When CdInAlSnN4 (I-4) is calculated with r²SCAN, the volume is 14 Å³ per atom.